Computed values

[HISS] O vacancy with added N near the amorphous HfO₂/amorphous In₂O₃ interface, d_int = 2.0 Å (in a-HfO₂, from interface #1) (remark: one site in one model; one charge is only metastable; includes a wider rearrangement of the stack; the same calculation in HSE06 missed its lab check): (+1/0) charge transition level above the a-In₂O₃ VBM = 3.17 eV